Simulation summary

2H-AlP was studied in hybrid DFT (HSE06), where its theoretical minimum vertical gap between the valence and conduction bands equals 3.21 eV, its ρ_calc equals 2.34 g cm⁻³ and its E_hull (compound itself excluded from the hull) equals -563 meV/atom. As measured, AlP (zincblende, F-43m) has a smallest direct gap of 3.62 eV (300 K, excitonic gap, photoluminescence) and a density of 2.424 g/cm³ (calculated from crystal structure). Within Meep, on r2SCAN+U with the gap of HSE06, CrTi2V2O8 (Pc) is found to have a wire-grid polarizer extinction ratio at 193 nm of 42.0 dB and a transmission of the wire grid at 193 nm of 29 %. Within the bands' velocities (r2SCAN, with PBEsol's spin-orbit correction), the zirconium tin boride Zr5Sn3B (P63/mcm) (spin-orbit: if heavy) is found to have a plasma frequency (r2SCAN, with any SOC correction) of 2.67 eV. Cu2HgSnTe4 (I-4) was studied in r2SCAN+rVV10, where its atomic volume equals 29.7 Å^3/atom.